Calculated properties

1. PtSSe (P3m1), P(S) defect (site 3 of 4), 8.33% P doping: r2SCAN+rVV10 length of lattice vector a 3.654 Å, length of lattice vector c 20.28 Å, mean distance between the dopant and its 3 nearest neighbours 2.384 Å, volume change per atom -2.437 %
2. InGaCl6, sheet: LDA electron affinity (EA) 4.12 eV
3. CrSb3Se8 (R-3m): rev-vdW-DF2 formation energy per atom -0.25 eV per atom
4. MgSrBaSi2O7 (P21): PBEsol volume per atom 14.4 Å3/atom
5. NiAuSn3 (P21/c), (100) surface, 13.1 Å film: r2SCAN+rVV10 (remark: doubtful) density of states N(E) averaged over approximately E_F ± 0.2 eV 0.422 states/eV per atom
6. Al3NiRh2TiHf2 (Amm2): r2SCAN length of lattice vector a 3.179 Å, b-axis length 12.40 Å, length of lattice vector c 7.203 Å
7. ZrHfSe3 (R-3): PBEsol formation energy per atom -1.35 eV per atom
8. Ta2HfC2(010) slab (Immm), film thickness 8.6 Å: LDA work function Φ 4.10 eV